DFT results

- InP, (110) film, about 13 Å thick: PBEsol ionization potential (IP) 5.19 eV
- ordered InTe0.5Se0.5 (space group R3m), 2D form, 1 layer thick: HSE06@PBE (remark: doubtful) ionization potential (IP) 5.66 eV
- ZnO (space group P42/mnm), (100) surface, 8.3 Å film: PBEsol ionization potential (IP) 5.66 eV; vs measured: ZnO (P63mc): ionisation energy = 7.82 eV (photothreshold)
- Nb2SeS3Br4 (space group Cm), 2D form, 1 layer thick: r2SCAN+rVV10 ionization potential (IP) 5.86 eV